Computed values

Ru in Fm-3m, in tension along [111], other stresses relaxed / DFT (r2SCAN) (remark: not checked against measurements; approximate; only a few wavevectors were tested) / soft-phonon-limited theoretical strength (true stress): 18.0 GPa / nominal tensile strain at the onset of instability: 3.3 %
WSi<sub>2</sub> in I4/mmm, C11b structure, in hydrostatic tension / DFT (r2SCAN) (remark: not checked against measurements; approximate; only a few wavevectors were tested) / soft-phonon-limited theoretical strength (true stress): 33.2 GPa / critical mean linear strain (engineering, first instability): 9.0 %
Cu in Fm-3m, in compression along [111], other stresses relaxed / DFT (r2SCAN) (remark: not checked against measurements; approximate; only a few wavevectors were tested) / ideal strength (true stress, limited by elastic instability): 27.3 GPa / nominal compressive strain at the onset of instability: 12.3 %
MgO in Fm-3m, in shear on (111) along [11-2], other stresses relaxed / DFT (r2SCAN) (remark: not checked against measurements; approximate; only a few wavevectors were tested) / soft-phonon-limited theoretical strength (true stress): 23.1 GPa / engineering shear strain at which the crystal first becomes unstable: 20.5 %
Al in Fm-3m, under a constant hydrostatic pressure of 4 GPa, in tension along [100], other stresses relaxed, stress and strain counted from the hydrostatic state / DFT (r2SCAN) (remark: not checked against measurements; approximate; only a few wavevectors were tested) / soft-phonon-limited theoretical strength (true stress): 14.9 GPa / nominal tensile strain at the onset of instability: 17.5 %
Ga2O3 in C2/m, β-gallia-type structure, axes b < c < a, β = 104°, in tension along [10-1], other stresses relaxed / DFT (r2SCAN) (remark: not checked against measurements; approximate; only a few wavevectors were tested) / ideal strength (true stress, limited by elastic instability): 15.4 GPa / nominal tensile strain at the onset of instability: 9.9 %
Rh in Fm-3m, in compression along [100], other stresses relaxed / DFT (r2SCAN) (remark: not checked against measurements; approximate; only a few wavevectors were tested) / soft-phonon-limited theoretical strength (true stress): 30.2 GPa / nominal compressive strain at the onset of instability: 10.6 %
AlRu in Pm-3m, in shear on (123) along [-1-11], other stresses relaxed / DFT (r2SCAN) (remark: not checked against measurements; approximate; only a few wavevectors were tested) / soft-phonon-limited theoretical strength (true stress): 16.3 GPa / engineering shear strain at which the crystal first becomes unstable: 19.3 %
Ir in Fm-3m, under a constant hydrostatic pressure of 4 GPa, in shear on (111) along [11-2], other stresses relaxed, stress and strain counted from the hydrostatic state / DFT (r2SCAN) (remark: not checked against measurements; approximate; only a few wavevectors were tested) / soft-phonon-limited theoretical strength (true stress): 19.1 GPa / engineering shear strain at which the crystal first becomes unstable: 11.1 %
W in Im-3m, in biaxial tension in (111), equal strains in the plane, free along its normal / DFT (r2SCAN) (remark: not checked against measurements; approximate; only a few wavevectors were tested) / soft-phonon-limited theoretical strength (true stress): 46.3 GPa / biaxial engineering strain at first instability: 11.9 %
TaLiO<sub>3</sub> in R3c, LiNbO3-type structure, in biaxial tension in (10-10), equal strains in the plane, free along its normal / DFT (r2SCAN) (remark: not checked against measurements; approximate; only a few wavevectors were tested) / ideal strength (true stress, limited by elastic instability): 12.6 GPa / biaxial engineering strain at first instability: 5.8 %
InP in F-43m, in shear on (111) along [-1-12], other stresses relaxed / DFT (r2SCAN) (remark: not checked against measurements; approximate; only a few wavevectors were tested) / ideal strength (true stress, limited by elastic instability): 8.66 GPa / engineering shear strain at which the crystal first becomes unstable: 28.8 %
TiSi<sub>2</sub> in Fddd, C54 structure, axes b < a < c, in compression along [010], other stresses relaxed / DFT (r2SCAN) (remark: not checked against measurements; approximate; only a few wavevectors were tested) / soft-phonon-limited theoretical strength (true stress): 53.3 GPa / nominal compressive strain at the onset of instability: 13.2 %
ZrB<sub>2</sub> in P6/mmm, AlB2-type structure, in shear on (11-22) along [11-2-3], other stresses relaxed / DFT (r2SCAN) (remark: not checked against measurements; approximate; only a few wavevectors were tested) / ideal strength (true stress, limited by elastic instability): 30.5 GPa / engineering shear strain at which the crystal first becomes unstable: 18.0 %
SiC in P6<sub>3</sub>mc, 4H polytype, in compression along [2-1-10], other stresses relaxed / DFT (r2SCAN) (remark: not checked against measurements; approximate; only a few wavevectors were tested) / ideal strength (true stress, limited by elastic instability): 138.0 GPa / nominal compressive strain at the onset of instability: 17.3 %
Au in Fm-3m, in shear on (111) along [-1-12], other stresses relaxed / DFT (r2SCAN) (remark: not checked against measurements; approximate; only a few wavevectors were tested) / ideal strength (true stress, limited by elastic instability): 1.34 GPa / engineering shear strain at which the crystal first becomes unstable: 8.7 %
AlNi in Pm-3m, under a constant hydrostatic pressure of 4 GPa, in tension along [111], other stresses relaxed, stress and strain counted from the hydrostatic state / DFT (r2SCAN) (remark: not checked against measurements; approximate; only a few wavevectors were tested) / soft-phonon-limited theoretical strength (true stress): 25.5 GPa / nominal tensile strain at the onset of instability: 13.6 %
Al<sub>2</sub>O<sub>3</sub> in R-3c, corundum-type structure, in biaxial tension in (11-20), equal strains in the plane, free along its normal / DFT (r2SCAN) (remark: not checked against measurements; approximate; only a few wavevectors were tested) / ideal strength (true stress, limited by elastic instability): 30.2 GPa / biaxial engineering strain at first instability: 8.1 %
Pt in Fm-3m, in shear on (001) along [110], other stresses relaxed / DFT (r2SCAN) (remark: not checked against measurements; a lower, probably false magnetic state was set aside; approximate; only a few wavevectors were tested) / ideal strength (true stress, limited by elastic instability): 2.38 GPa / engineering shear strain at which the crystal first becomes unstable: 5.3 %
CoSi<sub>2</sub> in Fm-3m, fluorite-type structure, in uniaxial strain normal to (110), lateral lattice held / DFT (r2SCAN) (remark: not checked against measurements; approximate; only a few wavevectors were tested) / ideal strength (true stress, limited by elastic instability): 29.2 GPa / nominal tensile strain at the onset of instability: 13.5 %
HfO<sub>2</sub> in P2<sub>1</sub>/c, baddeleyite structure, axes a < b < c, β = 100°, in compression along [001], other stresses relaxed / DFT (r2SCAN) (remark: not checked against measurements; approximate; only a few wavevectors were tested) / soft-phonon-limited theoretical strength (true stress): 43.7 GPa / nominal compressive strain at the onset of instability: 19.0 %
NbLiO<sub>3</sub> in R3c, LiNbO3-type structure, in hydrostatic tension / DFT (r2SCAN) (remark: not checked against measurements; approximate; only a few wavevectors were tested) / ideal strength (true stress, limited by elastic instability): 8.78 GPa / critical mean linear strain (engineering, first instability): 4.0 %